Simulation summary

crystal  case  method  remark  energy of molecular adsorption, with negative values meaning bound [eV]
TiN(111), with a full layer of O in the places of the next N, and H on one O in three, carrying the product of Ru(chd)(CO)3 → Ru(chd)(CO)2* + CO  H2 adsorbed, surface cell area 0.93 nm²  rev-vdW-DF2//r2SCAN+rVV10  not checked against measurements  -0.12
amine-functionalized monoclinic HfO2(001) bearing 3.8 bridging NH2 and 3.8 bridging OH groups per square nanometer  HfCl4 adsorbed on a full inhibitor layer of butanethiol (bound by BuSH + NH2* → C4H9S* + NH3; 3.8 per nm²), less one molecule per cell,, surface cell area 1.06 nm²  HSE06-D3(BJ)//r2SCAN+rVV10  not checked against measurements; the slab has a lower form  -2.43